According to AM05, a neutral Li-on-Ca antisite defect (Li$_\text{Ca}$) in LiCaCl$_3$ in R3c (40-atom cell) (remark: doubtful: the moment doesn't fit the electron count, so bands are partly filled on this k-mesh) has a net spin moment of the cell of 0.739 μB and a largest spin moment on one atom of 0.067 μB.
According to DFT (PBEsol), the (110) surface of La2OSe2 in Cmc21 (8.0 Å film) has an ionization energy of 5.0 eV.
According to N12-SX, a freestanding sheet of PtNiS$_4$ in P2/m (2 layers) has a calculated band gap of 0.8 eV.
At the r2SCAN meta-GGA level, a neutral Ni-on-Pd antisite in ScPdNi4 in F-43m (24-atom cell) shows a mean outward shift of the defect site's first shell of neighbours of -0.025 Å and a largest shift of a host atom of 0.030 Å.
According to DFT (PBEsol), Cr substituting for Ag in delafossite AgAlO2 in R-3m (25% Cr) has a net spin moment of the cell of 4.99 μB and a largest spin moment on one atom of 3.343 μB.
According to MACE-MPA-0 (machine-learned potential), a P-on-S substitution (P$_\text{S}$) (site 1 of 2) in AuAgS$_4$ in P2/c (1 in 16) has a substitution energy of 0.1 eV.
At the HSE06 hybrid DFT level, the half-Heusler VRuSb(110) surface in F$\bar{4}$3m (8.4 Å film) (remark: doubtful: it includes the strain energy of another functional's geometry) shows a surface energy of 1.9 J/m².
According to r2SCAN meta-GGA, Be$_2$SnSiAs$_4$ in I$\bar{4}$ has a hole mass (harmonic mean over directions) of 0.203 m_e, a shear modulus (Hill average) of 53.20 GPa, a Young's modulus (Hill average) of 129.2 GPa, an elastic constant C11 of 128.0 GPa, an elastic constant C12 of 49.92 GPa and an elastic constant C13 of 48.61 GPa.
At the r2SCAN meta-GGA level, a neutral C interstitial (C$_\text{i}$) in Mo$_2$CuAl$_9$ in P312 (36-atom cell) shows a density of states within about 0.4 eV of the Fermi level of 0.328 states/eV per atom.
At the r2SCAN meta-GGA level, Hf$_4$Pd in I4/mmm shows a calculated band gap of 0.0 eV.
According to DFT (PBEsol), Co7Ge3Si in P3m1 has a formation energy of -0.2 eV per atom.
At the r2SCAN meta-GGA level, a Si-on-Al substitution (Si$_\text{Al}$) in Sc$_5$In$_2$Al in Fmmm (1 in 4) shows a lattice constant a of 6.236 Å, a lattice constant b of 6.236 Å, a lattice constant c of 18.04 Å, a mean distance from the doped site to its 12 nearest neighbours of 3.127 Å and a change in volume per atom of -0.998 %.